Computed values

Q: What does r2SCAN give for Mg on the Pb site ($\mathrm{Mg_{Pb}}$) in tetragonal lead titanate?
A: The distance from the Mg atom to its nearest neighbour, O (charge 0) is 2.02 Å and the displacement of the Mg atom from the lattice site (charge 0) is 0.80 Å.

Task: estimate the HSE06 on r²SCAN geometries result for an O atom (bonded to 3 In and 1 Ga; 2.73 Å from the defect) at interstitial H (charge +1; as a hydroxyl; nearest metals In at 2.6 Å, In at 2.6 Å, Zn at 2.8 Å, Ga at 3.0 Å and Ga at 3.0 Å) in InGaZnO$_4$ in a low-density amorphous state at 5.53 g/cm³ (remark: such values missed their lab check; a learned potential made the glass).
Answer: quadrupole coupling C_Q of ¹⁷O -2.44 MHz

Q: What does PBE0-D3(BJ)//ωB97X-D3(BJ) give for the gas-phase dissociation InMe(dmp) → InMe + dmp (dmp: 3-dimethylaminopropyl) (remark: not checked against measurements)?
A: The bond dissociation energy at 0 K is 1.49 eV.

Task: estimate the rev-vdW-DF2//r²SCAN+rVV10 result for the reaction H(g) → H(surface) on rearranged form of bare C54-TiSi2(001), after adsorbing 11.5 H per nm² (1.57 nm² cell) (remark: not checked against measurements; a rebuilt layer, which a real surface needn't reach).
Answer: mean reaction energy (from zero up to this coverage) -2.59 eV

Q: What does CCSD(T)//PBE0-D3(BJ) give for the gas-phase reaction Pt(C2H4)(CO)3 → Pt(C2H4)(CO)2 + CO (remark: not checked against measurements)?
A: The bond dissociation enthalpy at 298 K is 2.0 kJ/mol.

Task: estimate the rev-vdW-DF2//r²SCAN+rVV10 result for the reaction HfCp2Me2 → Hf(C5H5)2Me* + Me* (HfCp2Me2 = bis(cyclopentadienyl)dimethylhafnium) at a full inhibitor layer of trimethoxy(propyl)silane (bound by Si(nPr)(OMe)3 → SiC5H13O2* + CH2O* + ½ H2; 2.0 per nm²) on W (110), bare (1.48 nm² cell) (remark: not checked against measurements; an unconfirmed saddle; the inhibitors move aside, over an unknown barrier).
Answer: transition-state energy (relative to the separated reactants) 1.14 eV, activation barrier (from the adsorbed state) 1.85 eV and shift of the transition-state energy by the inhibitor (inhibited less uninhibited surface, each at its best site) 3.02 eV

Task: estimate the ωB97M-V/SMD//B3LYP-D4 result for the aqueous cleavage of the Al-O bond of Al(OH)2(H2O)-OSi(OH)3 (a cluster model of a silicate of Al) by acid hydrolysis with H3O⁺ (3 further explicit waters, etchant at 1 mol/L, hydrolysis) (remark: this method missed its lab check; the metal has fewer neighbors than in many solids, so may react far more easily than its film; the metal may hold too few waters; ωB97M-V's barriers on metals are below measured ones; forms with a further bridge, which can be much lower, were left out).
Answer: gas-phase electronic part of the Gibbs energy barrier at 25 °C 68.9 kJ/mol, continuum solvation part of the Gibbs energy barrier at 25 °C -6.0 kJ/mol, zero-point part of the Gibbs energy barrier at 25 °C -14.5 kJ/mol, thermal enthalpy part of the Gibbs energy barrier at 25 °C 2.6 kJ/mol and entropic (-TΔS) part of the Gibbs energy barrier at 25 °C -10.3 kJ/mol

Q: What does r²SCAN+rVV10 give for one CO molecule in organosilicate glass (SiCOH) with CH2 as a quarter of its bridges (modelled as Si32C16O48H32) (at one cell's bottleneck, in a ring of 8 Si, 2 C and 6 O atoms, centred 1.32 Å from the nearest atom of the undisturbed glass, closest contact O to H 2.35 Å, at the transition state) (remark: the glass is a bond-switching model; the top is approximate, as no saddle converged)?
A: The Bader charge of the molecule is -0.03 e, the bond length in the molecule is 1.141 Å, the largest displacement of an atom of the glass is 1.42 Å and the strain energy of the glass is 0.40 eV.

Q: What does a collision-limit estimate on ωB97M(2)//PBE0-D3(BJ) with Lindemann falloff give for the gas-phase reaction Al(N(CH3)2)2(EtCp) → Al(N(CH3)2)2 + EtCp (remark: not checked against measurements)?
A: The log10 of an upper bound on the rate constant in s⁻¹ (300 °C, in 100 Pa of N2) is -8.2.

Task: estimate the harmonic transition-state theory on r²SCAN+rVV10//rev-vdW-DF2 result for the reaction SiBr4* → SiBr3* + Br* on Si-terminated hexagonal MoSi2(10-11) (remark: the same calculation in rev-vdW-DF2 missed its lab check on barriers; the surface itself rearranges).
Answer: log10 of the forward rate constant in s⁻¹ (200 °C) 5.9, log10 of the forward rate constant in s⁻¹ (300 °C) 7.1, log10 of the forward rate constant in s⁻¹ (400 °C) 8.0, log10 of the backward rate constant in s⁻¹ (300 °C, per site at unit coverages) -3.6 and log10 of the reaction probability per collision from the gas (300 °C) -5.1

Task: estimate the rev-vdW-DF2 result for an ordered monolayer of the carboxylic acid C11H5F17O2 (R-COOH → RCOO* + ½ H2, R = 1H,1H,2H,2H-perfluorodecyl) on bare (0001)-oriented ruthenium surface (2.27 molecules per nm², 1 per cell).
Answer: number of gauche bonds in the tails 0 per cell, mean number of bonds to the surface 2 per molecule and mean bond length from the molecule's O to the surface's Ru 2.09 Å

Task: estimate the HSE06 on r²SCAN geometries result for an O atom (bonded to 3 In and 1 Ga; 2.88 Å from the defect) at an O vacancy holding one H (charge -1; as H on metal; the missing O was bonded to 3 In and 1 Ga; nearest metals Ga at 1.7 Å, In at 1.8 Å, In at 2.5 Å, Ga at 3.6 Å and Ga at 3.7 Å) in amorphous In-Ga oxide (In:Ga = 1:1) (remark: such values missed their lab check; a learned potential made the glass; metals trap two of the electrons, and in HSE06 such forms are almost never as stable as charge +1).
Answer: quadrupole coupling C_Q of ¹⁷O 2.79 MHz

Task: estimate the RPBE//rev-vdW-DF2 result for the dissociation of adsorbed CH$_3$ into adsorbed CH$_2$ and H on Rh(211).
Answer: activation barrier from the adsorbed reactant 0.42 eV

Q: What does rev-vdW-DF2 give for H_ad on the (111) face of Pd (1.7 H atoms/nm², most stable site) (remark: this method missed its lab check on pure metals)?
A: The adsorption energy (H taken from gaseous ½ H2, negative if exothermic) is -0.57 eV.

Q: What does ωB97M-V/C-PCM//B3LYP-D4 give for the aqueous cleavage of the Ga-O bond of Ga(OH)2(H2O)-OGa(OH)2(H2O) (a cluster model of Ga2O3) by oxalic acid (3 further explicit waters, etchant at 1 mol/L, a path on which the metal first binds the new group) (remark: this method missed its lab check; the metal has fewer neighbors than in many solids, so may react far more easily than its film; the metal may hold too few waters; ωB97M-V's barriers on metals are below measured ones; forms with a further bridge, which can be much lower, were left out)?
A: The Gibbs energy barrier at 25 °C (largest rise from the reactants or any minimum reached first) is 63.7 kJ/mol and the log10 of the Eyring rate per bond in s⁻¹ (25 °C, 1 mol/L of etchant) is 1.6.

Q: What does HSE06 on r²SCAN geometries give for an interstitial Tl atom in amorphous hydrogenated silicon carbonitride, a-SiCN:H, containing 39 at.% H (Fermi level at mid-gap) (remark: not checked against measurements; the glass is a bond-switching model)?
A: The most stable charge state is 1 e.

Q: What does HSE06 on r²SCAN+rVV10 geometries give for polar orthorhombic (Pca21) Hf0.25Zr0.75O2 (stress-free, one quasi-random Zr24Hf8O64 cell, uniform polarization reversal with the polar and spacer layers swapping roles) (remark: another path to the same state is lower)?
A: The calculated band gap (at the transition state) is 6.32 eV.

Task: estimate the ωB97X-D3(BJ) result for the gas-phase reaction Al(CH3CH(CH3)O)(CH3)2 + SiF(OH)(OSiH3)2 → Al(OSiF(OSiH3)2)(CH3CH(CH3)O)(CH3) + CH4 (second reactant: a molecular model of a silanol beside a fluoride; surface modeled: silica).
Answer: activation entropy at 298 K and 1 bar (from separated reactants, singlet path) -260.9 J/(mol K) and zero-point contribution to the activation enthalpy (from separated reactants, singlet path) 2.5 kJ/mol

Q: What does LDA on r²SCAN+rVV10 geometries give for a shorted capacitor of wurtzite Al0.67Sc0.33N (0001) between Ti-ended TiN(111) electrodes (8 cation planes thick, ordered alloy with zigzag chains of the rarer cation, at +2% biaxial strain, rock-salt TiN strained to fit the film, abrupt single-domain model) (remark: not checked against measurements; a band edge may be pinned at the Fermi level)?
A: The out-of-plane electric field in the film (negative if it opposes the polarization) is 5.3 MV/cm.

Q: What does DD-RSH-CAM give for Ti on the Nb site ($\mathrm{Ti_{Nb}}$) in rhombohedral lithium niobate [R3c] (remark: this charge state isn't settled)?
A: The distance from the Ti atom to its nearest neighbour, O (charge +3) is 1.75 Å, the displacement of the Ti atom from the lattice site (charge +3) is 0.66 Å, the distance from the Ti atom to its nearest neighbour, O (charge +2) is 1.77 Å, the displacement of the Ti atom from the lattice site (charge +2) is 0.61 Å, the distance from the Ti atom to its nearest neighbour, O (charge -1) is 1.83 Å and the displacement of the Ti atom from the lattice site (charge -1) is 0.03 Å.

Task: estimate the HSE06 result for interstitial Sn ($\mathrm{Sn_{i}}$) in hafnium oxide [Pca2$_1$] (in the lowest form on its migration path) (remark: depends on the cell's size; not checked against measurements).
Answer: relaxation volume (charge +4, Fermi level at the valence band top) 31.4 Å³ and relaxation volume (charge +4, Fermi level at the conduction band bottom) 37.0 Å³

Task: estimate the PBE0-D3(BJ)//ωB97X-D3(BJ) result for gaseous Pd(OAc) (name: (acetato)palladium) (remark: not checked against measurements; lacks the spin-orbit correction).
Answer: vertical ionization energy 8.98 eV and vertical electron affinity 0.69 eV

Q: What does transition-state theory on r²SCAN+rVV10 (no better than guessing on published processes) give for the initial uptake of bis(cyclopentadienyl)cobalt after the inhibitor bis(dimethylamino)dimethylsilane (100 Pa; a layer with a one-molecule gap in each cell wherever it stays, which leaves SiOCH with none) on bare Cu(111) versus methylated amorphous SiO$_2$ (a model of SiOCH), with 2.8 Si-CH$_3$ and 1.4 OH per nm² (precursor at 10 Pa) (remark: this method missed its lab check on sticking probabilities; first steps on ideal surfaces, not a film's selectivity; one patch of a glass that a learned potential made; the slab may have a lower form; this approach missed its lab check on selectivity; uptake on Cu(111) may be too high)?
A: The log10 of the uptake rate on Cu(111) over that on SiOCH (150 °C) is 7.7, the log10 of the uptake rate on Cu(111) over that on SiOCH (250 °C) is 6.0 and the log10 of the uptake rate on Cu(111) over that on SiOCH (350 °C) is 4.8.

Q: What does ωB97X-D3(BJ) give for gaseous Mo(OB(OSiH3)2)(OH)F4?
A: The dipole moment is 5.52 D.

Task: estimate the HSE06 (relaxed in HSE06) result for interstitial fluorine in amorphous indium gallium zinc oxide (In:Ga:Zn = 1:4:1) (at a site where it rests at charge -1 as a fluoride ion, with F bonded to Ga at 2.06 Å, In at 2.14 Å, Fermi level at the conduction band minimum, against ½F2) (remark: a learned potential made the glass; not checked against measurements; one site in one model).
Answer: formation energy (charge -1) -3.34 eV

Q: What does r2SCAN give for glide on (0001) with slip vector 1/3[2$\bar{1}$$\bar{1}$0] in silicon carbide [P6$_3$mc] (4H polytype, in the shuffle set, with 10×10²⁰ free electrons per cm³) (remark: not checked against measurements)?
A: The unstable stacking fault energy (relaxed only along the normal) is 3870 mJ/m², the fraction of the slip at the energy's maximum (relaxed only along the normal) is 0.5 and the greatest restoring stress (relaxed only along the normal) is 39.57 GPa.

Task: estimate the ωB97M-V//ωB97X-D3(BJ) result for the gas-phase dissociative ionization e⁻ + BMe2(StBu) → BMe2⁺ + StBu + 2 e⁻ (remark: not checked against measurements).
Answer: thermochemical threshold energy at 0 K 10.41 eV

Q: What does r²SCAN+rVV10 give for HfO$_2$ in the orthorhombic Pbcn structure with 6.25% In and 6.25% Ta substitution on the cation sublattice (stress-free, one quasi-random Hf28In2Ta2O64 cell)?
A: The volume per cation site is 36.39 Å³.

Q: What does r2SCAN give for SrAu$_2$Ge$_2$ [I4/mmm] (r2SCAN structure)?
A: The product ρλ of resistivity and mean free path (constant mean free path, along a) is 17.1 ×10⁻¹⁶ Ω m², the product ρλ of resistivity and mean free path (constant mean free path, along c) is 10.9 ×10⁻¹⁶ Ω m² and the product ρλ of resistivity and mean free path (constant mean free path, from the conductivity's mean over directions) is 14.4 ×10⁻¹⁶ Ω m².

Q: What does PBEsol give for wurtzite AlN co-doped with Ca (8.33% of cation sites) and Zr (8.33% of cation sites) ((0001) film at -2% biaxial strain, one quasi-random Al40Ca4Zr4N48 cell) (remark: not checked against measurements)?
A: The longitudinal sound speed along c at open circuit is 9.59 km/s.

Q: What does RPBE//r²SCAN+rVV10 give for the reaction AsH2* → AsH* + H* (decomposition of an adsorbed fragment; the group's H moves to a surface Si atom that is two bonds from its site, and its As atom bonds to a surface Si atom that is two bonds from its site) at the two atoms of one dimer (Si-AsH2 and Si-H) on otherwise bare Si(001)-(2×1) (2.36 nm² cell) (remark: not checked against measurements; a bare dimer is flat rather than buckled in some state)?
A: The reaction energy (to the product, at the best site found) is -0.76 eV.

Q: What does HSE06 give for an O atom (bonded to 2 Si at 1.61 to 1.63 Å with an angle of 147°; 2.6 Å into the amorphous SiO2 from the Si/SiO2 interface at the channel's lower face) in a stack of film of ZrO$_2$ on SiO$_2$-covered Si(001) (remark: one small model of the interface)?
A: The intrinsic-atomic-orbital (IAO) charge of O (ground state) is -0.92 e.